Compound	Symmetry	System	Method	Remark	Result
monoclinic ZrO2	P21/c	Ti on Zr's site next to a vacancy of O, charge +1, spin 1/2, on the O site with 3 Zr at a mean 2.09 Å, about C1 symmetry, nucleus: Zr with 7 O at 2.07 to 2.31 Å, 3.34 Å from the atom with the most spin	HSE	not checked against measurements	⁹¹Zr nuclear quadrupole coupling constant (NQCC) -32.7 MHz; asymmetry parameter η 0.52
HZO	Pc	Sc_Hf–Sc_Hf center, polar orthorhombic phase, Hf and Zr in alternate (001) planes, charge -1, spin 1/2, about C1 symmetry, nucleus: Zr with 7 O at 2.04 to 2.25 Å, 2.25 Å from the atom with the most spin	DD-PBE0 on HSE06 geometries	this charge is never the stable one	⁹¹Zr nuclear quadrupole coupling constant (NQCC) -32.2 MHz; ∫(ρ↑ − ρ↓) dV over the atom's Voronoi cell -0.010 electrons
alpha-Al2O3	R-3c	Cl on O's site next to Zr on Al's site, charge +1, spin 1/2, about C1 symmetry, nucleus: Zr with 5 O at 2.01 to 2.27 Å and 1 Cl at 2.39 Å, part of the defect and with the most spin	r2SCAN on HSE06 geometries	not checked against measurements	⁹¹Zr nuclear quadrupole coupling constant (NQCC) -70.8 MHz
zircon-type ZrSiO₄	-	Vac_O center, charge +1, spin 1/2, about Cs symmetry, nucleus: Zr with 7 O at 2.03 to 2.27 Å, 3.78 Å from the atom with the most spin	PBEsol on HSE06 geometries	this charge is never the stable one	⁹¹Zr nuclear quadrupole coupling constant (NQCC) -51.2 MHz; ∫(ρ↑ − ρ↓) dV over the atom's Voronoi cell 0.082 electrons
monoclinic hafnia	P2₁/c	Zr_Hf–Zr_Hf center, charge -1, spin 1/2, about C1 symmetry, nucleus: Zr with 7 O at 2.09 to 2.30 Å, part of the defect and with the most spin	HSE	not checked against measurements	⁹¹Zr nuclear quadrupole coupling constant (NQCC) -18.2 MHz; asymmetry parameter η 0.74
α-quartz SiO2	P3221	S on O's site next to Zr on Si's site, charge +1, spin 1/2, about C1 symmetry, nucleus: Zr with 5 O at 1.90 to 2.57 Å and 1 S at 2.75 Å, part of the defect, 2.75 Å from the atom with the most spin	r2SCAN on HSE06 geometries	-	⁹¹Zr nuclear quadrupole coupling constant (NQCC) -78.8 MHz; ∫(ρ↑ − ρ↓) dV over the atom's Voronoi cell -0.012 electrons
C-type yttria	-	Zr_Y–Hf_Y center, charge +1, spin 1/2, on the Y site with 6 O at a mean 2.28 Å and the Y site with 6 O at a mean 2.28 Å, about C1 symmetry, nucleus: Zr with 6 O at 2.11 to 2.26 Å, part of the defect and with the most spin	PBEsol on HSE06 geometries	not checked against measurements	⁹¹Zr nuclear quadrupole coupling constant (NQCC) -29.3 MHz